First-principles data

## tetragonal NbZrCN in P4/mmm, No. 123, B_C, ε_biaxial = +3.6%, strain plane (001) in the ordered-cell basis, doping level 1/8
DFT (PBEsol) results
ΔE_sub: -0.05 eV

## ScHfFe4 in F-43m, neutral Fe vacancy, 24-atom cell, from the pure elements
MACE-MPA-0 (machine-learned potential) results
energy of formation: 2.47 eV

## reidite (ZrSiO₄) in I4₁/a, No. 88, (0 0 1) facet, 7.8 Å thick film
DFT (PBE) results
electron affinity χ: 3.26 eV

## bcc Fe in Im-3m, (111) surface, 9.7 Å film
DFT (PBEsol) results
remark: doubtful
spin polarization ratio near the Fermi energy: 15.09 %

## rhombohedral Sc₂Se₂Te in R-3m, No. 166, nanosheet, 1-layer slab
rVV10 results
mean NN distance: 2.725 angstrom
geometric thickness (center to center of the outermost atoms): 6.551 angstrom
lattice parameter a: 4.013 angstrom

## trigonal Hf₂S₃Se in P3m1, No. 156, neutral Vac_Se, 24-site supercell, all Δμ = 0 relative to the elemental phases
MACE-MPA-0+D3(BJ) (machine-learned potential) results
energy of formation: 3.11 eV

## rhombohedral Hg₄CdTe₅ in R3m, No. 160, (11-20) facet, 6.9 Å thick film
DFT (PBEsol) results
ionization energy: 4.95 eV

## tetragonal TaErO₄ in I-4m2, No. 119, (1 0 0) facet, 4.0 Å thick film
DFT (PBEsol) results
electron affinity χ: 5.60 eV

## rhombohedral B₂NP in R3m, No. 160, neutral Vac_P, 28-site supercell, all Δμ = 0 relative to the elemental phases
DFT-LDA results
energy of formation: 2.42 eV

## monoclinic Zn₄MgO₅ in Cm, No. 8, neutral Vac_O (site 2 of 5), 30-site supercell
DFT (PBE) results
mean outward NN displacement Δr around the defect: -0.097 angstrom
largest displacement of a host atom: 0.256 angstrom

## 1T-CrTe₂, nanosheet, number of layers: 4
DFT-LDA results
magnetic moment per atom: 0.81 Bohr magnetons per atom

## triclinic In₇Sb₇S₇P₂Te₁₂ in P1, No. 1, middle impurity pair
r2SCAN+D4+SOC results
remark: doubtful: it includes the strain energy of another functional's geometry
pair binding energy (negative = bound): 0.615 eV

## trigonal AlGa₅N₄P₂ in P3m1, No. 156, O_N (site 4 of 4), O doping level: 25%
DFT (PBEsol) results
DOS within ~0.4 eV of EF: 0.131 states/eV per atom

## monoclinic NiRuSi₄ in C2/m, No. 12
PET-OMat-S (machine-learned potential) results
B0: 158 GPa

## AlAs, film with its surfaces parallel to the (10-10) planes, roughly 14 angstroms thick
LAK results
electron affinity χ: 3.61 eV

## trigonal Sc₉B₃InSn₂ in P-3m1, No. 164
SevenNet-0 (machine-learned potential) results
E_form: -0.57 eV per atom

## tetragonal TiHfO₄ in P-42₁m, No. 113
DFT-LDA results
calculated largest energy gap near the Fermi level: 2.161 eV
calculated highest occupied to lowest unoccupied eigenvalue gap: 2.161 eV
expt.: TiHfO4 (orthorhombic, Pbcn): optical gap 3.42 eV (nanostructure, nanocrystalline sputtered film, allowed indirect transition, optical transmission)

## InP, (110) film, about 12 Å thick
DFT-LDA results
ionization energy: 5.33 eV

## orthorhombic MnCoP in Pnma, No. 62
WC results
magnetic moment per atom: 0.98 Bohr magnetons per atom
expt.: saturation moment per atom 1 μB (approximate)

## orthorhombic SnBr₂ in Pnma, No. 62, neutral Vac_Sn, 24-site supercell
HSE06@PBE results
remark: doubtful
calculated largest energy gap near the Fermi level: 1.793 eV
expt.: undoped SnBr2 (Pnma): band gap 3.4 eV

## Al1 B3 P2 Sb2 in Cmm2, Zn-on-B substitution (next to 2 P and 2 Sb), 1/12 substitution
r2SCAN meta-GGA results
lattice parameter a: 7.204 angstrom
unit cell dimension b: 7.391 angstrom
c-axis lattice parameter: 5.244 angstrom
mean dopant-site bond length (CN = 4): 2.454 angstrom
per-atom volume change ΔV/V0: 2.325 %

## rhombohedral GaInAsSb in R3m, No. 160, Cd_Ga, sublattice concentration 1/7
DFT-LDA results
ΔE_sub: 0.00 eV

## 9R-ZnS in R3m, (11-20) surface, 7.7 Å film
DFT (PBE) results
calculated minimum vertical band gap: 2.572 eV
expt.: bulk ZnS (zincblende, F-43m): band gap 3.7 eV (300 K)

## HfSnO4 in Cmmm, (010) surface, 6.9 Å film
HSE06 hybrid DFT results
calculated band gap Eg: 4.23 eV

## HfZrN2 in P-6m2, neutral Hf vacancy, 36-atom cell, from the pure elements
DFT-LDA results
remark: doubtful: it includes the strain energy of another functional's geometry
energy of formation: 4.87 eV

## orthorhombic TlAgTe in Pnma, No. 62, (0 1 0) facet, 7.4 Å thick film
DFT (PBE) results
electron affinity χ: 3.72 eV

## BAlAsBi in R3m, (11-20) surface, 5.9 Å film
PBE+D4 results
electron affinity χ: 4.30 eV

## tetragonal MoGeSi in I4mm, No. 107, (1 1 0) facet, 4.6 Å thick film
DFT (PBEsol) results
DOS within ~0.2 eV of EF: 0.738 states/eV per atom

## tetragonal HgCu₂SiSe₄ in I-4, No. 82, Ga_Si, sublattice concentration 1/4
rVV10 results
remark: doubtful: it includes the strain energy of another functional's geometry
ΔE_sub: -0.48 eV

## orthorhombic Al₁₂Zr₃Hf in Amm2, No. 38
SCAN results
calculated band gap Eg: 0.00 eV

## hexagonal MoHfN₂ in P-6m2, No. 187, (11-20) facet, 5.5 Å thick film
r2SCAN meta-GGA results
electron work function: 3.50 eV

## orthorhombic Ta₂O₅ in Cmmm, No. 65, (0 1 0) facet, 6.6 Å thick film
LAK results
electron affinity χ: 3.29 eV
expt.: Ta2O5 (phase not stated): electron affinity 3.2 eV